{"formula": "gaseous Ru(acac)(CO)2", "case": "name: (acetylacetonato)dicarbonylruthenium", "xc": "ωB97M-V//ωB97X-D3(BJ)", "cation relaxation energy (E_relaxed − E_neutral geometry) [eV]": -0.89, "ΔE for anion relaxation from the neutral equilibrium structure [eV]": -0.15}
{"formula": "gaseous SiMe2Br", "case": "name: bromodimethylsilicon", "xc": "ωB97M-V//ωB97X-D3(BJ)", "cation relaxation energy (E_relaxed − E_neutral geometry) [eV]": -1.10, "ΔE for anion relaxation from the neutral equilibrium structure [eV]": -0.77}
{"formula": "gaseous InMe(OEt)", "case": "name: ethoxo(methyl)indium", "xc": "ωB97M-V//ωB97X-D3(BJ)", "cation relaxation energy (E_relaxed − E_neutral geometry) [eV]": -1.10, "ΔE for anion relaxation from the neutral equilibrium structure [eV]": -0.36}
{"formula": "gaseous CrOF3", "case": "name: trifluorooxochromium", "xc": "ωB97M-V//ωB97X-D3(BJ)", "cation relaxation energy (E_relaxed − E_neutral geometry) [eV]": -0.52, "ΔE for anion relaxation from the neutral equilibrium structure [eV]": -0.64}
{"formula": "gaseous MgMe", "case": "name: methylmagnesium", "xc": "ωB97M-V//ωB97X-D3(BJ)", "cation relaxation energy (E_relaxed − E_neutral geometry) [eV]": -0.05, "ΔE for anion relaxation from the neutral equilibrium structure [eV]": -0.03}
{"formula": "gaseous TaCl3(NH2)", "case": "name: amidotrichlorotantalum", "xc": "ωB97M-V//ωB97X-D3(BJ)", "cation relaxation energy (E_relaxed − E_neutral geometry) [eV]": -0.42}
{"formula": "gaseous GaH2(NH3)", "case": "name: amminedihydridogallium", "xc": "ωB97M-V//ωB97X-D3(BJ)", "cation relaxation energy (E_relaxed − E_neutral geometry) [eV]": -1.06}
{"formula": "gaseous HfCp(OMe)3", "case": "name: (cyclopentadienyl)trimethoxohafnium", "xc": "ωB97M-V//ωB97X-D3(BJ)", "cation relaxation energy (E_relaxed − E_neutral geometry) [eV]": -0.71}
{"formula": "gaseous StBu", "case": "name: tert-butanethiyl radical", "xc": "ωB97M-V//ωB97X-D3(BJ)", "cation relaxation energy (E_rearranged − E_neutral geometry) [eV]": -2.49, "ΔE for anion relaxation from the neutral equilibrium structure [eV]": -0.06}
{"formula": "gaseous RhCp(CO)(NMe3)", "case": "name: carbonyl(cyclopentadienyl)(trimethylamine)rhodium", "xc": "ωB97M-V//ωB97X-D3(BJ)", "cation relaxation energy (E_relaxed − E_neutral geometry) [eV]": -0.29}
{"formula": "gaseous CHFCl", "case": "name: chlorofluoromethyl radical", "xc": "ωB97M-V//ωB97X-D3(BJ)", "cation relaxation energy (E_relaxed − E_neutral geometry) [eV]": -0.87, "ΔE for anion relaxation from the neutral equilibrium structure [eV]": -1.05}
{"formula": "gaseous SiCl(OMe)", "case": "name: chloro(methoxo)silicon", "xc": "ωB97M-V//ωB97X-D3(BJ)", "cation relaxation energy (E_relaxed − E_neutral geometry) [eV]": -0.63}
{"formula": "gaseous MgH", "case": "name: magnesium monohydride", "xc": "ωB97M-V//ωB97X-D3(BJ)", "cation relaxation energy (E_relaxed − E_neutral geometry) [eV]": -0.04, "ΔE for anion relaxation from the neutral equilibrium structure [eV]": -0.06}
{"formula": "gaseous TiMeCl3", "case": "name: trichloro(methyl)titanium", "xc": "ωB97M-V//ωB97X-D3(BJ)", "cation relaxation energy (E_relaxed − E_neutral geometry) [eV]": -0.88, "ΔE for anion relaxation from the neutral equilibrium structure [eV]": -0.53}
{"formula": "gaseous HfCp(NH2)3", "case": "name: triamido(cyclopentadienyl)hafnium", "xc": "ωB97M-V//ωB97X-D3(BJ)", "cation relaxation energy (E_relaxed − E_neutral geometry) [eV]": -0.70}
{"formula": "gaseous Ga(NEt2)2", "case": "name: bis(diethylamido)gallium", "xc": "ωB97M-V//ωB97X-D3(BJ)", "cation relaxation energy (E_relaxed − E_neutral geometry) [eV]": -1.25, "ΔE for anion relaxation from the neutral equilibrium structure [eV]": -0.61}